Relaxed structures from a DFT study of the etch step *Ga + *NH + HCl(g) + H2O(g) → *Ga-Cl + *NH-H + H2O(g) (HCl splitting its H-Cl bond over Ga and NH, with H2O as the proton's relay) on GaN(10-10), with one F on each top Ga and one H on each top N

They can include metastable forms, forms that only their symmetry keeps from distorting, and reference structures, such as a clean host or a free molecule. Many lattices were held, and may come from another functional. Learned potentials proposed many of the starting structures, and made any amorphous part.

A slab (1 Cl, 12 F, 48 Ga, 15 H, 48 N and 1 O atoms), relaxed in r2SCAN+rVV10 with the first 60 atoms held:
125
Lattice="10.8451 0 0 -4.9375 9.0948 0 0 0 27.5" pbc="T T F"
F 1.775 0.061 6
F 4.566 1.577 6
F 7.358 3.093 6
F -0.695 4.609 6
F 2.098 6.124 6
F 4.889 7.641 6
H 8.356 1.256 6.646
H 0.303 2.772 6.646
H 3.095 4.287 6.646
H 5.887 5.803 6.646
H -2.166 7.319 6.646
H 0.626 8.835 6.646
Ga 1.409 0.735 7.594
N 8.537 0.923 7.599
Ga 4.201 2.25 7.594
N 0.484 2.439 7.599
Ga 6.993 3.766 7.594
N 3.276 3.954 7.599
Ga -1.06 5.282 7.594
N 6.068 5.47 7.599
Ga 1.732 6.798 7.594
N -1.985 6.986 7.599
Ga 4.524 8.314 7.594
N 0.807 8.502 7.599
Ga 6.811 0.772 8.478
N 3.098 0.953 8.52
Ga -1.242 2.288 8.478
N 5.89 2.469 8.52
Ga 1.55 3.803 8.478
N -2.163 3.984 8.52
Ga 4.343 5.319 8.478
N 0.629 5.5 8.52
Ga -3.711 6.835 8.478
N 3.421 7.016 8.52
Ga -0.918 8.351 8.478
N -4.632 8.532 8.52
Ga 0 0 10.345
N 7.122 0.199 10.312
Ga 2.792 1.516 10.345
N -0.931 1.714 10.311
Ga 5.585 3.031 10.345
N 1.862 3.23 10.311
Ga -2.469 4.547 10.345
N 4.654 4.746 10.312
Ga 0.324 6.063 10.345
N -3.399 6.262 10.312
Ga 3.116 7.579 10.345
N -0.607 7.778 10.311
Ga 5.423 0 11.237
Ga 8.214 1.516 11.238
Ga 0.162 3.032 11.237
Ga 2.954 4.548 11.237
Ga 5.746 6.063 11.238
Ga -2.307 7.579 11.237
N 1.7 0.198 11.264
N 4.492 1.714 11.264
N 7.284 3.23 11.265
N -0.769 4.745 11.264
N 2.024 6.261 11.264
N 4.816 7.777 11.264
Ga 1.4 0.758 13.101
N 8.518 0.956 13.071
Ga 4.19 2.273 13.102
N 0.469 2.473 13.073
Ga 6.979 3.79 13.101
N 3.262 3.988 13.076
Ga -1.07 5.305 13.1
N 6.049 5.503 13.071
Ga 1.721 6.819 13.099
N -2 7.019 13.072
Ga 4.511 8.337 13.099
N 0.79 8.533 13.073
Ga 6.818 0.758 13.995
N 3.1 0.955 14.032
Ga -1.235 2.276 13.989
N 5.889 2.474 14.036
Ga 1.564 3.785 13.999
N 8.678 3.988 14.026
Ga 4.354 5.305 14
N 0.631 5.501 14.028
Ga -3.704 6.825 13.986
N 3.421 7.018 14.029
Ga -0.908 8.335 13.999
N -4.634 8.537 14.024
N 7.119 0.2 15.822
N -0.93 1.712 15.813
N 1.875 3.219 15.83
N 4.666 4.743 15.835
N 7.444 6.259 15.81
N -0.603 7.773 15.831
Ga -0.008 0.018 15.861
Ga 2.792 1.516 15.875
Ga 5.579 3.038 15.875
Ga -2.474 4.566 15.86
Ga 0.32 6.075 15.862
Ga 3.099 7.596 15.862
N 1.71 0.155 16.738
Ga 8.231 1.493 16.744
Ga 0.173 3.009 16.74
N -0.748 4.711 16.727
Ga 5.76 6.057 16.735
N 2.045 6.223 16.743
Ga -2.295 7.556 16.747
N 4.825 7.752 16.737
N 4.516 1.676 16.76
N 7.306 3.204 16.756
Ga 2.97 4.522 16.76
Ga 0.499 9.067 16.771
H 1.598 0.476 17.713
H 4.315 1.992 17.718
H 7.141 3.517 17.719
H -0.93 5.042 17.682
H 1.855 6.572 17.691
H 4.644 8.091 17.689
F 8.588 0.811 18.348
F -1.976 6.721 18.299
F 0.938 8.33 18.33
F 0.474 2.39 18.371
F 3.397 3.888 18.365
F 6.163 5.554 18.414
Cl 2.891 0.509 19.745
H 7.184 6.608 19.749
H -2.71 8.457 20.086
O -3.521 7.222 20.489
H 6.456 7.405 20.864

A slab (1 Cl, 12 F, 48 Ga, 15 H, 48 N and 1 O atoms), relaxed in r2SCAN+rVV10 with the first 60 atoms held:
125
Lattice="10.8451 0 0 -4.9375 9.0948 0 0 0 27.5" pbc="T T F"
F 1.775 0.061 6
F 4.566 1.577 6
F 7.358 3.093 6
F -0.695 4.609 6
F 2.098 6.124 6
F 4.889 7.641 6
H 8.356 1.256 6.646
H 0.303 2.772 6.646
H 3.095 4.287 6.646
H 5.887 5.803 6.646
H -2.166 7.319 6.646
H 0.626 8.835 6.646
Ga 1.409 0.735 7.594
N 8.537 0.923 7.599
Ga 4.201 2.25 7.594
N 0.484 2.439 7.599
Ga 6.993 3.766 7.594
N 3.276 3.954 7.599
Ga -1.06 5.282 7.594
N 6.068 5.47 7.599
Ga 1.732 6.798 7.594
N -1.985 6.986 7.599
Ga 4.524 8.314 7.594
N 0.807 8.502 7.599
Ga 6.811 0.772 8.478
N 3.098 0.953 8.52
Ga -1.242 2.288 8.478
N 5.89 2.469 8.52
Ga 1.55 3.803 8.478
N -2.163 3.984 8.52
Ga 4.343 5.319 8.478
N 0.629 5.5 8.52
Ga -3.711 6.835 8.478
N 3.421 7.016 8.52
Ga -0.918 8.351 8.478
N -4.632 8.532 8.52
Ga 0 0 10.345
N 7.122 0.199 10.312
Ga 2.792 1.516 10.345
N -0.931 1.714 10.311
Ga 5.585 3.031 10.345
N 1.862 3.23 10.311
Ga -2.469 4.547 10.345
N 4.654 4.746 10.312
Ga 0.324 6.063 10.345
N -3.399 6.262 10.312
Ga 3.116 7.579 10.345
N -0.607 7.778 10.311
Ga 5.423 0 11.237
Ga 8.214 1.516 11.238
Ga 0.162 3.032 11.237
Ga 2.954 4.548 11.237
Ga 5.746 6.063 11.238
Ga -2.307 7.579 11.237
N 1.7 0.198 11.264
N 4.492 1.714 11.264
N 7.284 3.23 11.265
N -0.769 4.745 11.264
N 2.024 6.261 11.264
N 4.816 7.777 11.264
Ga 1.402 0.753 13.106
N 8.514 0.949 13.06
Ga 4.194 2.261 13.104
N 0.468 2.468 13.065
Ga 6.968 3.802 13.093
N 3.276 3.981 13.059
Ga -1.076 5.312 13.093
N 6.066 5.529 13.092
Ga 1.724 6.835 13.086
N -2 7.025 13.091
Ga 4.514 8.332 13.097
N 0.768 8.533 13.091
Ga 6.815 0.758 13.993
Ga 9.593 2.283 13.963
N 5.891 2.475 14.023
Ga 1.576 3.789 13.962
N 8.665 4.001 14.009
Ga 4.354 5.311 13.989
N 0.643 5.501 13.986
N 3.416 7.022 14.022
N -4.63 8.536 14.035
N 3.1 0.937 14.054
Ga -3.677 6.839 14.053
Ga -0.917 8.31 14.067
Ga 10.766 0.014 15.84
N 7.106 0.205 15.811
N 9.88 1.721 15.773
N 1.892 3.239 15.777
Ga 8.364 4.552 15.849
N 4.673 4.74 15.804
Ga 0.388 6.053 15.811
Ga 2.816 1.549 15.87
Ga 5.588 3.042 15.862
N -3.361 6.309 15.918
Ga 3.089 7.606 15.86
N -0.603 7.717 15.926
Ga 0.171 3.022 16.625
N -0.711 4.697 16.619
Ga 8.214 1.497 16.743
N 7.304 3.208 16.747
Ga 2.992 4.513 16.741
N 2.072 6.204 16.733
N 4.806 7.738 16.717
N 4.535 1.672 16.753
Ga 5.751 6.051 16.755
Ga 0.505 9.047 16.838
N 1.478 0.536 16.865
Ga -2.041 7.124 17.152
H -3.093 8.95 17.531
H 1.122 1.201 17.59
H -0.887 4.896 17.613
H 4.323 2.018 17.697
H 7.135 3.552 17.7
H 1.886 6.57 17.674
H 4.695 8.063 17.687
F 8.722 0.899 18.334
F 0.449 2.55 18.336
F 3.286 3.747 18.321
F 1.34 8.386 18.285
F 5.852 5.237 18.356
F -2.217 5.768 18.364
Cl -1.491 8.513 18.856
O 6.405 7.687 19.029
H 6.378 6.749 19.286
H -3.916 8.13 19.704

A slab (1 Cl, 12 F, 48 Ga, 15 H, 48 N and 1 O atoms), relaxed in r2SCAN+rVV10 with the first 60 atoms held:
125
Lattice="10.8451 0 0 -4.9375 9.0948 0 0 0 27.5" pbc="T T F"
F 1.775 0.061 6
F 4.566 1.577 6
F 7.358 3.093 6
F -0.695 4.609 6
F 2.098 6.124 6
F 4.889 7.641 6
H 8.356 1.256 6.646
H 0.303 2.772 6.646
H 3.095 4.287 6.646
H 5.887 5.803 6.646
H -2.166 7.319 6.646
H 0.626 8.835 6.646
Ga 1.409 0.735 7.594
N 8.537 0.923 7.599
Ga 4.201 2.25 7.594
N 0.484 2.439 7.599
Ga 6.993 3.766 7.594
N 3.276 3.954 7.599
Ga -1.06 5.282 7.594
N 6.068 5.47 7.599
Ga 1.732 6.798 7.594
N -1.985 6.986 7.599
Ga 4.524 8.314 7.594
N 0.807 8.502 7.599
Ga 6.811 0.772 8.478
N 3.098 0.953 8.52
Ga -1.242 2.288 8.478
N 5.89 2.469 8.52
Ga 1.55 3.803 8.478
N -2.163 3.984 8.52
Ga 4.343 5.319 8.478
N 0.629 5.5 8.52
Ga -3.711 6.835 8.478
N 3.421 7.016 8.52
Ga -0.918 8.351 8.478
N -4.632 8.532 8.52
Ga 0 0 10.345
N 7.122 0.199 10.312
Ga 2.792 1.516 10.345
N -0.931 1.714 10.311
Ga 5.585 3.031 10.345
N 1.862 3.23 10.311
Ga -2.469 4.547 10.345
N 4.654 4.746 10.312
Ga 0.324 6.063 10.345
N -3.399 6.262 10.312
Ga 3.116 7.579 10.345
N -0.607 7.778 10.311
Ga 5.423 0 11.237
Ga 8.214 1.516 11.238
Ga 0.162 3.032 11.237
Ga 2.954 4.548 11.237
Ga 5.746 6.063 11.238
Ga -2.307 7.579 11.237
N 1.7 0.198 11.264
N 4.492 1.714 11.264
N 7.284 3.23 11.265
N -0.769 4.745 11.264
N 2.024 6.261 11.264
N 4.816 7.777 11.264
Ga 1.397 0.757 13.102
N 8.52 0.957 13.078
Ga 4.187 2.275 13.098
N 0.463 2.47 13.077
Ga 6.979 3.788 13.1
N 3.256 3.988 13.071
Ga -1.072 5.305 13.098
N 6.05 5.504 13.075
Ga 1.718 6.823 13.098
N -2.006 7.019 13.074
Ga 4.51 8.335 13.102
N 0.788 8.536 13.072
Ga 6.817 0.757 13.993
N 3.095 0.962 14.03
Ga -1.233 2.27 14.005
N 5.886 2.47 14.025
Ga 1.559 3.79 13.993
N -2.163 3.984 14.023
Ga 4.347 5.309 13.994
N 0.629 5.505 14.025
Ga 7.138 6.825 14.001
N 3.414 7.022 14.03
Ga -0.915 8.341 13.994
N -4.636 8.539 14.029
N 7.127 0.195 15.826
N 1.86 3.224 15.826
Ga -2.483 4.574 15.849
N 4.643 4.749 15.818
N -3.402 6.266 15.831
N -0.605 7.788 15.817
Ga 2.789 1.529 15.871
N -0.922 1.696 15.855
Ga 5.567 3.058 15.856
Ga 0.31 6.092 15.856
Ga 3.105 7.587 15.872
Ga -4.932 9.083 15.877
N 1.734 0.169 16.738
Ga 8.206 1.511 16.723
Ga 0.168 3.035 16.722
N 7.299 3.206 16.714
N -0.758 4.72 16.714
N 4.821 7.732 16.738
N 4.514 1.692 16.75
Ga 2.962 4.53 16.754
Ga 5.76 6.036 16.773
N 2.029 6.229 16.751
Ga -2.294 7.552 16.773
Ga 0.492 9.079 16.753
H 1.526 0.371 17.729
H 4.33 2.032 17.702
H 7.102 3.551 17.663
H -0.939 5.073 17.662
H 1.843 6.568 17.703
H 4.765 8.016 17.729
F 6.109 5.168 18.29
F -1.754 6.787 18.29
F 8.422 1.021 18.449
F 0.466 2.587 18.449
F 3.288 3.817 18.351
F 0.914 8.42 18.35
Cl -4.434 8.169 19.434
H 9.274 1.278 19.82
H -0.216 2.013 19.817
H -0.228 0.418 20.106
O -0.744 1.371 20.358

A slab (1 Cl, 12 F, 48 Ga, 15 H, 48 N and 1 O atoms), relaxed in r2SCAN+rVV10 with the first 60 atoms held:
125
Lattice="10.8451 0 0 -4.9375 9.0948 0 0 0 27.5" pbc="T T F"
F 1.775 0.061 6
F 4.566 1.577 6
F 7.358 3.093 6
F -0.695 4.609 6
F 2.098 6.124 6
F 4.889 7.641 6
H 8.356 1.256 6.646
H 0.303 2.772 6.646
H 3.095 4.287 6.646
H 5.887 5.803 6.646
H -2.166 7.319 6.646
H 0.626 8.835 6.646
Ga 1.409 0.735 7.594
N 8.537 0.923 7.599
Ga 4.201 2.25 7.594
N 0.484 2.439 7.599
Ga 6.993 3.766 7.594
N 3.276 3.954 7.599
Ga -1.06 5.282 7.594
N 6.068 5.47 7.599
Ga 1.732 6.798 7.594
N -1.985 6.986 7.599
Ga 4.524 8.314 7.594
N 0.807 8.502 7.599
Ga 6.811 0.772 8.478
N 3.098 0.953 8.52
Ga -1.242 2.288 8.478
N 5.89 2.469 8.52
Ga 1.55 3.803 8.478
N -2.163 3.984 8.52
Ga 4.343 5.319 8.478
N 0.629 5.5 8.52
Ga -3.711 6.835 8.478
N 3.421 7.016 8.52
Ga -0.918 8.351 8.478
N -4.632 8.532 8.52
Ga 0 0 10.345
N 7.122 0.199 10.312
Ga 2.792 1.516 10.345
N -0.931 1.714 10.311
Ga 5.585 3.031 10.345
N 1.862 3.23 10.311
Ga -2.469 4.547 10.345
N 4.654 4.746 10.312
Ga 0.324 6.063 10.345
N -3.399 6.262 10.312
Ga 3.116 7.579 10.345
N -0.607 7.778 10.311
Ga 5.423 0 11.237
Ga 8.214 1.516 11.238
Ga 0.162 3.032 11.237
Ga 2.954 4.548 11.237
Ga 5.746 6.063 11.238
Ga -2.307 7.579 11.237
N 1.7 0.198 11.264
N 4.492 1.714 11.264
N 7.284 3.23 11.265
N -0.769 4.745 11.264
N 2.024 6.261 11.264
N 4.816 7.777 11.264
Ga 1.396 0.758 13.1
N 8.517 0.955 13.072
Ga 4.188 2.275 13.1
N 0.467 2.473 13.073
Ga 6.978 3.788 13.1
N 3.257 3.989 13.074
Ga -1.071 5.306 13.1
N 6.048 5.502 13.073
Ga 1.72 6.823 13.1
N -2.003 7.02 13.073
Ga 4.51 8.336 13.1
N 0.788 8.536 13.075
Ga 6.818 0.759 13.998
N 3.096 0.958 14.03
Ga 9.608 2.276 13.99
N 5.884 2.472 14.031
Ga 1.557 3.792 13.995
N -2.166 3.989 14.02
Ga 4.349 5.306 13.998
N 0.628 5.508 14.03
Ga 7.139 6.822 13.992
N 3.418 7.02 14.032
Ga -0.913 8.338 13.995
N -4.634 8.535 14.026
N 7.123 0.195 15.828
N 9.917 1.706 15.815
N 1.862 3.231 15.827
N 4.652 4.747 15.829
N -3.396 6.257 15.821
N -0.608 7.78 15.831
Ga 10.837 0.011 15.863
Ga 2.784 1.537 15.865
Ga 5.576 3.051 15.869
Ga 8.37 4.554 15.858
Ga 0.316 6.083 15.868
Ga 3.11 7.596 15.869
N 1.717 0.175 16.735
Ga 8.23 1.5 16.748
Ga 0.163 3.016 16.732
N 7.299 3.192 16.723
N -0.749 4.723 16.717
Ga -2.303 7.563 16.73
N 4.834 7.742 16.744
N 4.507 1.688 16.752
Ga 2.962 4.531 16.756
Ga 5.761 6.041 16.755
N 2.04 6.235 16.754
Ga 0.496 9.082 16.755
H 1.522 0.461 17.704
H 4.323 2.026 17.704
H 7.204 3.512 17.695
H -0.961 4.94 17.701
H 1.856 6.573 17.706
H 4.687 8.074 17.706
F 8.606 0.825 18.356
F 0.45 2.399 18.382
F 3.324 3.847 18.36
F 6.163 5.362 18.354
F -2.027 6.952 18.402
F 0.839 8.392 18.36
O -1.978 3.789 19.139
H -3.398 7.521 19.443
H -1.417 3.08 19.482
Cl -4.357 8.332 19.782
H 8.516 4.261 19.901

A slab (1 Cl, 12 F, 48 Ga, 15 H, 48 N and 1 O atoms), relaxed in r2SCAN+rVV10 with the first 60 atoms held:
125
Lattice="10.8451 0 0 -4.9375 9.0948 0 0 0 27.5" pbc="T T F"
F 1.775 0.061 6
F 4.566 1.577 6
F 7.358 3.093 6
F -0.695 4.609 6
F 2.098 6.124 6
F 4.889 7.641 6
H 8.356 1.256 6.646
H 0.303 2.772 6.646
H 3.095 4.287 6.646
H 5.887 5.803 6.646
H -2.166 7.319 6.646
H 0.626 8.835 6.646
Ga 1.409 0.735 7.594
N 8.537 0.923 7.599
Ga 4.201 2.25 7.594
N 0.484 2.439 7.599
Ga 6.993 3.766 7.594
N 3.276 3.954 7.599
Ga -1.06 5.282 7.594
N 6.068 5.47 7.599
Ga 1.732 6.798 7.594
N -1.985 6.986 7.599
Ga 4.524 8.314 7.594
N 0.807 8.502 7.599
Ga 6.811 0.772 8.478
N 3.098 0.953 8.52
Ga -1.242 2.288 8.478
N 5.89 2.469 8.52
Ga 1.55 3.803 8.478
N -2.163 3.984 8.52
Ga 4.343 5.319 8.478
N 0.629 5.5 8.52
Ga -3.711 6.835 8.478
N 3.421 7.016 8.52
Ga -0.918 8.351 8.478
N -4.632 8.532 8.52
Ga 0 0 10.345
N 7.122 0.199 10.312
Ga 2.792 1.516 10.345
N -0.931 1.714 10.311
Ga 5.585 3.031 10.345
N 1.862 3.23 10.311
Ga -2.469 4.547 10.345
N 4.654 4.746 10.312
Ga 0.324 6.063 10.345
N -3.399 6.262 10.312
Ga 3.116 7.579 10.345
N -0.607 7.778 10.311
Ga 5.423 0 11.237
Ga 8.214 1.516 11.238
Ga 0.162 3.032 11.237
Ga 2.954 4.548 11.237
Ga 5.746 6.063 11.238
Ga -2.307 7.579 11.237
N 1.7 0.198 11.264
N 4.492 1.714 11.264
N 7.284 3.23 11.265
N -0.769 4.745 11.264
N 2.024 6.261 11.264
N 4.816 7.777 11.264
Ga 1.395 0.758 13.1
N 8.521 0.957 13.073
Ga 4.186 2.274 13.098
N 0.465 2.473 13.076
Ga 6.982 3.79 13.1
N 3.255 3.987 13.072
Ga -1.071 5.306 13.101
N 6.05 5.504 13.074
Ga 1.718 6.821 13.1
N -2.006 7.019 13.074
Ga 4.511 8.337 13.1
N 0.787 8.534 13.071
Ga 6.819 0.759 13.989
N 3.093 0.959 14.03
Ga -1.235 2.277 14
N 5.886 2.472 14.019
Ga 1.557 3.791 13.999
N -2.164 3.991 14.03
Ga 4.349 5.304 13.991
N 0.627 5.505 14.034
Ga 7.14 6.822 13.999
N 3.418 7.018 14.027
Ga -0.913 8.338 13.994
N -4.634 8.536 14.03
N 7.122 0.197 15.815
N -0.929 1.716 15.832
N 1.862 3.237 15.834
N 4.652 4.741 15.82
N 7.446 6.256 15.832
N -0.608 7.777 15.822
Ga -0.009 0.017 15.865
Ga 2.777 1.535 15.866
Ga 5.577 3.042 15.853
Ga -2.473 4.559 15.869
Ga 0.311 6.08 15.87
Ga 3.107 7.6 15.86
N 1.714 0.169 16.746
N 4.503 1.684 16.726
N 7.299 3.193 16.72
Ga 2.965 4.538 16.75
Ga 5.752 6.044 16.744
N 4.832 7.745 16.737
Ga 0.496 9.08 16.74
Ga 8.223 1.493 16.757
Ga 0.168 3.014 16.765
N -0.751 4.719 16.755
N 2.038 6.24 16.751
Ga -2.297 7.562 16.752
H 1.536 0.51 17.698
H 4.396 2.003 17.696
H 7.128 3.491 17.686
H -0.959 5.03 17.712
H 1.86 6.575 17.705
H 4.642 8.086 17.688
F 8.58 0.719 18.322
F 0.617 2.327 18.346
F 3.349 3.955 18.402
F 6.011 5.388 18.383
F -1.937 6.92 18.368
F 0.834 8.447 18.37
H 5.099 3.523 19.348
O 5.736 2.787 19.359
H 7.388 3.386 19.784
Cl 8.661 3.697 19.829
H 5.433 2.165 20.03

A slab (1 Cl, 12 F, 48 Ga, 15 H, 48 N and 1 O atoms), relaxed in r2SCAN+rVV10 with the first 60 atoms held:
125
Lattice="10.8451 0 0 -4.9375 9.0948 0 0 0 27.5" pbc="T T F"
F 1.775 0.061 6
F 4.566 1.577 6
F 7.358 3.093 6
F -0.695 4.609 6
F 2.098 6.124 6
F 4.889 7.641 6
H 8.356 1.256 6.646
H 0.303 2.772 6.646
H 3.095 4.287 6.646
H 5.887 5.803 6.646
H -2.166 7.319 6.646
H 0.626 8.835 6.646
Ga 1.409 0.735 7.594
N 8.537 0.923 7.599
Ga 4.201 2.25 7.594
N 0.484 2.439 7.599
Ga 6.993 3.766 7.594
N 3.276 3.954 7.599
Ga -1.06 5.282 7.594
N 6.068 5.47 7.599
Ga 1.732 6.798 7.594
N -1.985 6.986 7.599
Ga 4.524 8.314 7.594
N 0.807 8.502 7.599
Ga 6.811 0.772 8.478
N 3.098 0.953 8.52
Ga -1.242 2.288 8.478
N 5.89 2.469 8.52
Ga 1.55 3.803 8.478
N -2.163 3.984 8.52
Ga 4.343 5.319 8.478
N 0.629 5.5 8.52
Ga -3.711 6.835 8.478
N 3.421 7.016 8.52
Ga -0.918 8.351 8.478
N -4.632 8.532 8.52
Ga 0 0 10.345
N 7.122 0.199 10.312
Ga 2.792 1.516 10.345
N -0.931 1.714 10.311
Ga 5.585 3.031 10.345
N 1.862 3.23 10.311
Ga -2.469 4.547 10.345
N 4.654 4.746 10.312
Ga 0.324 6.063 10.345
N -3.399 6.262 10.312
Ga 3.116 7.579 10.345
N -0.607 7.778 10.311
Ga 5.423 0 11.237
Ga 8.214 1.516 11.238
Ga 0.162 3.032 11.237
Ga 2.954 4.548 11.237
Ga 5.746 6.063 11.238
Ga -2.307 7.579 11.237
N 1.7 0.198 11.264
N 4.492 1.714 11.264
N 7.284 3.23 11.265
N -0.769 4.745 11.264
N 2.024 6.261 11.264
N 4.816 7.777 11.264
Ga 1.396 0.759 13.102
N 8.516 0.955 13.071
Ga 4.188 2.274 13.102
N 0.466 2.473 13.073
Ga 6.977 3.789 13.1
N 3.259 3.988 13.075
Ga -1.072 5.306 13.099
N 6.048 5.504 13.072
Ga 1.72 6.821 13.099
N -2.003 7.02 13.072
Ga 4.51 8.337 13.1
N 0.788 8.534 13.073
Ga 6.816 0.759 13.996
N 3.096 0.957 14.032
Ga 9.607 2.276 13.989
N 5.887 2.474 14.034
Ga 1.56 3.786 13.998
N 8.677 3.989 14.025
Ga 4.351 5.306 13.998
N 0.629 5.503 14.025
Ga 7.138 6.826 13.987
N 3.419 7.02 14.029
Ga -0.912 8.339 13.994
N -4.636 8.538 14.031
N 7.117 0.199 15.823
N 9.91 1.712 15.813
N 1.868 3.221 15.829
N 4.66 4.746 15.831
N 7.443 6.261 15.813
N -0.608 7.777 15.826
Ga 10.833 0.018 15.87
Ga 2.789 1.521 15.876
Ga 5.577 3.045 15.873
Ga -2.478 4.565 15.858
Ga 0.318 6.082 15.858
Ga 3.101 7.598 15.863
N 1.709 0.161 16.748
Ga 8.227 1.495 16.747
Ga 0.166 3.013 16.736
N -0.751 4.718 16.723
Ga 5.756 6.051 16.747
N 2.041 6.228 16.74
Ga -2.301 7.564 16.728
N 4.825 7.75 16.746
N 4.516 1.682 16.753
N 7.304 3.205 16.754
Ga 2.965 4.526 16.756
Ga 0.494 9.073 16.769
H 1.603 0.486 17.723
H 4.317 1.983 17.716
H 7.132 3.529 17.713
H -0.923 5.034 17.683
H 1.852 6.574 17.689
H 4.638 8.085 17.699
F 8.575 0.795 18.345
F -1.949 6.77 18.314
F 0.888 8.311 18.329
F 0.423 2.406 18.377
F 3.369 3.892 18.364
F 6.177 5.492 18.39
Cl 2.978 0.873 19.707
H -2.536 6.916 19.931
H -2.269 8.738 20.279
O -2.641 7.41 20.767
H -3.575 7.36 21.001

A slab (1 Cl, 12 F, 48 Ga, 13 H and 48 N atoms), relaxed in r2SCAN+rVV10 with the first 60 atoms held:
122
Lattice="10.8451 0 0 -4.9375 9.0948 0 0 0 27.5" pbc="T T F"
F 1.775 0.061 6
F 4.566 1.577 6
F 7.358 3.093 6
F -0.695 4.609 6
F 2.098 6.124 6
F 4.889 7.641 6
H 8.356 1.256 6.646
H 0.303 2.772 6.646
H 3.095 4.287 6.646
H 5.887 5.803 6.646
H -2.166 7.319 6.646
H 0.626 8.835 6.646
Ga 1.409 0.735 7.594
N 8.537 0.923 7.599
Ga 4.201 2.25 7.594
N 0.484 2.439 7.599
Ga 6.993 3.766 7.594
N 3.276 3.954 7.599
Ga -1.06 5.282 7.594
N 6.068 5.47 7.599
Ga 1.732 6.798 7.594
N -1.985 6.986 7.599
Ga 4.524 8.314 7.594
N 0.807 8.502 7.599
Ga 6.811 0.772 8.478
N 3.098 0.953 8.52
Ga -1.242 2.288 8.478
N 5.89 2.469 8.52
Ga 1.55 3.803 8.478
N -2.163 3.984 8.52
Ga 4.343 5.319 8.478
N 0.629 5.5 8.52
Ga -3.711 6.835 8.478
N 3.421 7.016 8.52
Ga -0.918 8.351 8.478
N -4.632 8.532 8.52
Ga 0 0 10.345
N 7.122 0.199 10.312
Ga 2.792 1.516 10.345
N -0.931 1.714 10.311
Ga 5.585 3.031 10.345
N 1.862 3.23 10.311
Ga -2.469 4.547 10.345
N 4.654 4.746 10.312
Ga 0.324 6.063 10.345
N -3.399 6.262 10.312
Ga 3.116 7.579 10.345
N -0.607 7.778 10.311
Ga 5.423 0 11.237
Ga 8.214 1.516 11.238
Ga 0.162 3.032 11.237
Ga 2.954 4.548 11.237
Ga 5.746 6.063 11.238
Ga -2.307 7.579 11.237
N 1.7 0.198 11.264
N 4.492 1.714 11.264
N 7.284 3.23 11.265
N -0.769 4.745 11.264
N 2.024 6.261 11.264
N 4.816 7.777 11.264
Ga 1.388 0.756 13.09
N 8.524 0.951 13.063
Ga 4.175 2.29 13.078
N 0.463 2.478 13.074
Ga 6.993 3.779 13.111
N 3.235 4 13.08
Ga -1.073 5.304 13.132
N 6.068 5.493 13.074
Ga 1.719 6.823 13.103
N -1.992 7.017 13.073
Ga 4.525 8.334 13.085
N 0.782 8.527 13.064
Ga 6.82 0.745 13.976
N 3.082 0.989 13.994
Ga 9.618 2.257 14.001
N 5.879 2.453 13.99
Ga 1.536 3.794 14.028
Ga 4.357 5.31 13.98
Ga -3.667 6.785 14.025
N 3.433 7.023 14.005
Ga -0.932 8.375 13.978
N 6.231 8.492 13.995
N -2.15 3.976 14.084
N 0.608 5.519 14.114
N 7.123 0.157 15.791
Ga 2.76 1.529 15.834
N 9.914 1.622 15.79
Ga 5.514 3.024 15.805
N 4.663 4.742 15.791
Ga 3.204 7.612 15.84
N -0.619 7.877 15.8
Ga -4.91 9.052 15.82
N 1.811 3.241 15.856
N -3.321 6.207 15.87
Ga 0.474 6.32 15.896
Ga 8.318 4.451 15.952
N 1.733 0.15 16.649
Ga 8.208 1.441 16.706
N 4.454 1.709 16.726
N 7.182 3.081 16.703
Ga 2.988 4.515 16.742
N 2.199 6.264 16.724
Ga 5.43 0.05 16.76
Ga 0.2 2.799 16.839
Ga 5.799 5.994 16.771
N 4.904 7.714 16.754
Ga -2.253 7.547 16.851
N -1.193 4.028 17.348
H 1.543 0.465 17.61
F -0.165 6.185 17.647
H 4.281 2.069 17.673
H 6.976 3.403 17.656
H 1.978 6.567 17.679
H 4.738 8.065 17.704
H -0.828 4.867 17.824
H -1.702 3.501 18.062
F 8.691 0.959 18.348
F 6.058 5.148 18.315
F 0.746 2.034 18.354
F 3.317 3.842 18.35
F 0.993 8.644 18.38
Cl -2.513 7.293 18.975
